We ran LAK on r2SCAN geometries on an O atom (bonded to 4 Zn; 3.28 Å from the defect) at an O vacancy holding one H (charge +1; as H on metal; the missing O was bonded to 1 In and 3 Zn; nearest metals Zn at 2.0 Å, Zn at 2.2 Å, In at 2.6 Å, Zn at 2.7 Å and Zn at 3.2 Å) in amorphous In-Zn oxide (In:Zn = 1:5) (remark: such values missed their lab check; a learned potential made the glass) and found that its quadrupole coupling C_Q of ¹⁷O is 3.56 MHz. We ran optB88-vdW//rev-vdW-DF2 on H loss from SiH₂I₂* to give SiHI₂* and H* on the Si-terminated (112) facet of tetragonal-phase WSi₂ already carrying 5.6 I adatoms per nm² (cell cross-section 1.24 nm^2) (remark: the same calculation in rev-vdW-DF2 missed its lab check on clean surfaces' barriers; the layer has a lower arrangement that the search missed; the barrier may be too high, as the path starts above the reactants' lowest state; the surface itself rearranges; the layer rearranges into a higher form than its reference, and a lower one may exist; may include a further rebuilding of the surface; a lower path, on which other bonds change too, may exist) and found that its energy of the transition state relative to the gas-phase reactant is 1.81 eV. We ran LAK on r2SCAN geometries on a Ga atom (neighbours O at 1.84, 1.85 and 1.97 Å; nearest metal In at 2.99 Å; 2.13 Å from the defect) with the most spin in its sphere at an O vacancy with one H 3.1 Å away (charge 0; as a hydroxyl; the missing O was bonded to 1 In and 2 Ga; the metals nearest to the vacant site are Ga at 1.5 Å, Ga at 1.5 Å, Ga at 3.0 Å, In at 3.0 Å and In at 3.4 Å) in indium gallium oxide (amorphous, 1 In per 5 Ga) (remark: not checked against measurements; a learned potential made the glass; the isotropic part lacks core polarization; this form is never the stable one in HSE06) and found that its isotropic ⁶⁹Ga hyperfine coupling is 3954 MHz, its principal ⁶⁹Ga hyperfine value (smallest in size) is 3861 MHz, its principal ⁶⁹Ga hyperfine value (middle in size) is 3864 MHz and its principal ⁶⁹Ga hyperfine value (largest in size) is 4136 MHz. When a neutral Y atom on Al's site in AlN(0001̄) covered with H (3/4-monolayer H on the top-layer atoms, 1.00 nm² in-plane cell) is calculated with HSE06-D3(BJ)//r2SCAN+rVV10 (remark: r2SCAN+rVV10 missed its lab check; includes a rearrangement of the surface), the segregation energy from the sixth atomic layer to the fourth atomic layer (negative if favourable) is -0.31 eV.